Computed values

H–Si(111) (one Si–H bond per top-layer atom), C atom (in C9H24HfN3; bonded to 3 H and C; one of 3 alike) of the adsorbed product of the step Si-H* + Hf(NEtMe)4 → Si-Hf(NEtMe)3* + HNEtMe, surface concentration Γ = 0.87 nm⁻²
functional: r2SCAN on r2SCAN+rVV10 geometries
remark: the product may have lower forms
ground-state QTAIM charge of C: 0.01 e
Q$_{Bader}$ of C (final state, incl. core-hole charge): -1.08 e
core-hole-induced increase in the adsorbate's Bader electron count (overestimates CT): 0.12